Calculated properties

| crystal | space group | system | theory | remark | formation energy [eV] |
|---|---|---|---|---|---|
| Ba2Au4Ga3Sn | P-4m2 | neutral Ga-site vacancy (V_Ga) (4-fold site), 30-atom supercell, referenced to the pure elements | DFT-r2SCAN | - | 0.41 |
| MoIrSi | Pnma | neutral antisite Mo on the Ir sublattice (Mo_Ir), 24-atom supercell, referenced to the pure elements | MACE-MPA-0 (machine-learned potential) | - | 1.17 |
| LaYBC2 | I4mm | neutral La-site vacancy (V_La), 25-atom supercell, referenced to the pure elements | r²SCAN+SOC | - | 3.07 |
| UOs2Si2 | C2/m | neutral Os-site vacancy (V_Os), 30-atom supercell, referenced to the pure elements | SOGGA | doubtful: it includes the strain energy of another functional's geometry | 1.90 |
| MoCrC2 | P-3m1 | neutral C vacancy (site 1 of 2), 32-atom cell, from the pure elements | MACE-MPA-0 (machine-learned potential) | - | -0.03 |
| Cs3RbTe2 | P-4m2 | neutral Cs-site vacancy (V_Cs) (site 2 of 3), 24-atom supercell, referenced to the pure elements | AM05 | doubtful: it includes the strain energy of another functional's geometry | 2.37 |
| Ca2Pt7CuP3 | I-4m2 | neutral interstitial Cu (Cu_i), 26-atom supercell, referenced to the pure elements | DFT (LDA) | doubtful: it includes the strain energy of another functional's geometry | 0.10 |
| Ba4Au3Zn | Pmm2 | neutral Au-on-Zn antisite, 32-atom cell, from the pure elements | r²SCAN+SOC | - | -1.19 |
| yttrium orthoniobate (YNbO4) | P2/c | neutral interstitial Nb (Nb_i), 24-atom supercell, referenced to the pure elements | r²SCAN+rVV10 | - | 3.10 |
| HfZr2Rh2NiAl3 | Cm | neutral Al-site vacancy (V_Al) (site 1 of 2), 27-atom supercell, referenced to the pure elements | DFT-r2SCAN | - | 2.84 |
| Ti3Ta2NbRu6 | P4mm | neutral antisite Ru on the Ti sublattice (Ru_Ti) (site 3 of 3), 24-atom supercell, referenced to the pure elements | r²SCAN+rVV10 | doubtful: it includes the strain energy of another functional's geometry | 2.51 |
| Ta2Ni5 | C2/c | neutral interstitial Ta (Ta_i), 28-atom host supercell, Ni-rich regime | DFT-r2SCAN | - | 5.98 |
| KTlTeSe4 | Cm | neutral antisite Te on the Se sublattice (Te_Se) (site 2 of 2), 28-atom supercell, referenced to the pure elements | SevenNet-l3i5 (machine-learned potential) | - | 0.10 |
| MnFeSi2 | P21 | neutral Mn-site vacancy (V_Mn), 32-atom supercell, referenced to the pure elements | SevenNet-l3i5 (machine-learned potential) | - | 1.11 |
| La2Ir4GaAs3 | P-4m2 | neutral Ir-site vacancy (V_Ir) (site 3 of 3), 30-atom supercell, referenced to the pure elements | DFT-r2SCAN | - | 0.89 |
| Zn4S2SeTe | P-4m2 | neutral Se-site vacancy (V_Se), 32-atom supercell, referenced to the pure elements | r²SCAN+rVV10 | - | 4.00 |
| RhPdNiAl | F-43m | neutral antisite Ni on the Pd sublattice (Ni_Pd), 32-atom supercell, referenced to the pure elements | DFT-HSE06 | doubtful: it includes the strain energy of another functional's geometry | -2.71 |
| SrCa4S5 | C2/m | neutral S-site vacancy (V_S) (next to 5 Ca and 1 Sr), 30-atom supercell, referenced to the pure elements | DFT-PBEsol | - | 4.86 |
| Rh5Sn | Cmmm | neutral Rh-site vacancy (V_Rh) (site 3 of 3), 36-atom host supercell, Rh-rich regime | MACE-MPA-0 (machine-learned potential) | - | 1.46 |
| Ca3Pd2Sn3 | P-1 | neutral Sn-site vacancy (V_Sn) (3-fold site), 32-atom supercell, referenced to the pure elements | DFT-HSE06 | doubtful: it includes the strain energy of another functional's geometry | 2.16 |
| Sr2LaFe3O9 | P-3m1 | neutral Fe-site vacancy (V_Fe) (site 2 of 2), 45-atom supercell, referenced to the pure elements | DFT-PBEsol | - | 3.53 |
| NbV2C2 | R-3m | neutral V vacancy, 35-atom cell, from the pure elements | MACE-MPA-0 (machine-learned potential) | - | 3.63 |
| UNi2P2 | I4/mmm | neutral antisite P on the Ni sublattice (P_Ni), 25-atom supercell, referenced to the pure elements | DFT-PBEsol | - | 1.73 |
| In5GaNAs5 | P1 | neutral In-site vacancy (V_In) (site 3 of 5), 24-atom supercell, referenced to the pure elements | AM05 | doubtful: it includes the strain energy of another functional's geometry | 2.74 |